DFT results

Within r2SCAN + SOC, YKCs2As2 (Ibam) is found to have a valence spin splitting of 0.00 meV, a valence spin splitting coefficient α of 0.00 eV Å, a conduction spin splitting of 0.00 meV and a conduction spin splitting coefficient α of 0.00 eV Å.

Within r2SCAN + SOC, Li4Al3Ge3O12I (P-43n) is found to have a valence spin splitting of 0.00 meV and a conduction spin splitting of 0.00 meV.

Pb2Cs2Si2O7 (P-3m1) was studied in r2SCAN + SOC, where its valence spin splitting equals 0.00 meV, its valence spin splitting coefficient α equals 0.00 eV Å, its conduction spin splitting equals 0.00 meV and its conduction spin splitting coefficient α equals 0.00 eV Å.

KScP2Se7 (C2) was studied in r2SCAN + SOC, where its valence spin splitting equals 9 meV, its valence spin splitting coefficient α equals 0.34 eV Å and its conduction spin splitting equals 23 meV.

SnSrS2 (Cm) was studied in r2SCAN + SOC, where its valence spin splitting equals 45 meV, its valence spin splitting coefficient α equals 1.3 eV Å, its conduction spin splitting equals 55 meV and its conduction spin splitting coefficient α equals 1.4 eV Å.

Within r2SCAN + SOC, AlCeTlS4 (P21/m) is found to have a valence spin splitting of 0.00 meV, a valence spin splitting coefficient α of 0.00 eV Å, a conduction spin splitting of 0.00 meV and a conduction spin splitting coefficient α of 0.00 eV Å.

BeRbPO4 (Pna21) was studied in r2SCAN + SOC, where its valence spin splitting equals 0.00 meV and its conduction spin splitting equals 0.00 meV.

Within r2SCAN + SOC, BeCdSn2P4 (I-4) is found to have a valence spin splitting of 0.00 meV, a conduction spin splitting of 0.00 meV and a conduction spin splitting coefficient α of 0.06 eV Å.